Simulation summary

Calculations on a Mg atom (bonded to 3 O of the surface) of the adsorbed product of the step O-H* + O-Mg(C5H5)* → (O)2Mg* + CpH (earlier: MgCp2 binds at O-H and loses Cp as CpH) on MgO(111) (hydroxylated, bridging OH: 13.1 nm⁻²) (adsorbed at an areal density of 1.09/nm²) with PBEsol ΔSCF on r²SCAN+rVV10 geometries (remark: not checked against measurements; the product may have lower forms) yield a core-level Mg 2p3/2 binding-energy shift (relative to Mg bonded to 10 C in gaseous MgCp2) of -3.48 eV.